Computed values

Q: What does RPBE give for fcc Rh Σ9 (114)[1-10] symmetrical tilt grain boundary with Cl impurity (one solute atom per 1.23 nm²) (remark: the same calculation in r2SCAN missed its lab check)?
A: The minimum segregation energy over all sites, relative to a substitutional site in bulk Rh (negative if bound) is -0.87 eV.